Calculated properties

rSCAN predicts that GaHSiSr(11-20) surface [No. 156] (film 6.3 angstroms in thickness) (remark: doubtful: it includes the strain energy of another functional's geometry) has a surface formation energy of 0.92 J m-2.